Simulation summary

compound & theory & result \\
\hline
copper diselenide (001) deposited on copper selenophosphate (110) & r²SCAN+rVV10 & shortest nearest-neighbor distance across the interface 2.37 angstrom; interface dipole potential step ΔV 0.421 eV \\
titanium nitride (100) deposited on barium orthovanadate (0001) & r²SCAN+rVV10 & shortest nearest-neighbor distance across the interface 2.17 angstrom; interface dipole potential step ΔV 2.30 eV \\
PdCoO₂(0001) deposited on aluminum nitride (11-20) & r²SCAN+rVV10 & shortest nearest-neighbor distance across the interface 2.08 angstrom; interface dipole potential step ΔV -0.247 eV \\
Fm-3m Cs2TeBr6(111) on Fd-3m Si(111) & r²SCAN+rVV10 & shortest nearest-neighbor distance across the interface 2.30 angstrom \\
P63/mmc NiAs(10-10) on Ibam Ba2ZnAs2(010) & r²SCAN+rVV10 & shortest nearest-neighbor distance across the interface 3.10 angstrom; interface dipole potential step ΔV 2.20 eV \\
molybdenum diphosphide (111) deposited on antimony trisulfide (100), fit 2 & r²SCAN+rVV10 & shortest nearest-neighbor distance across the interface 2.52 angstrom; interface dipole potential step ΔV 0.278 eV \\
magnesium(10-11) deposited on CaPtO₃(011) & r²SCAN+rVV10 & shortest nearest-neighbor distance across the interface 2.00 angstrom; interface dipole potential step ΔV -0.951 eV \\
magnesium(10-10) deposited on Ba₄Ta₂O₉(0001) & r²SCAN+rVV10 & shortest nearest-neighbor distance across the interface 3.73 angstrom; interface dipole potential step ΔV 0.640 eV \\
copper(110) deposited on platinum diarsenide (110), fit 2 & r²SCAN+rVV10 & shortest nearest-neighbor distance across the interface 2.29 angstrom; interface dipole potential step ΔV -0.361 eV \\
titanium disilicide (010) (Cmcm) deposited on ferric oxide (10-11) & r²SCAN+rVV10 & shortest nearest-neighbor distance across the interface 1.91 angstrom; interface dipole potential step ΔV -0.802 eV \\
aluminum(100) deposited on magnesium metagermanate (110) & r²SCAN+rVV10 & shortest nearest-neighbor distance across the interface 1.87 angstrom; interface dipole potential step ΔV 0.696 eV \\
iron(II,III) oxide (100) deposited on orthorhombic barium titanate (100) & r²SCAN+rVV10 & shortest nearest-neighbor distance across the interface 1.91 angstrom; interface dipole potential step ΔV -0.891 eV \\
rhodium(110) deposited on BiAlO₃(11-20) & r²SCAN+rVV10 & shortest nearest-neighbor distance across the interface 1.96 angstrom; interface dipole potential step ΔV -0.925 eV \\
iridium(100) deposited on cobalt chromite (100) & r²SCAN+rVV10 & shortest nearest-neighbor distance across the interface 1.99 angstrom; interface dipole potential step ΔV 0.811 eV \\
iron platinum (101) deposited on strontium dialuminate (100) & r²SCAN+rVV10 & shortest nearest-neighbor distance across the interface 1.86 angstrom; interface dipole potential step ΔV 1.97 eV \\
tungsten mononitride (0001) deposited on Ba₃P₂O₈(0001) & r²SCAN+rVV10 & shortest nearest-neighbor distance across the interface 2.95 angstrom; interface dipole potential step ΔV 2.87 eV \\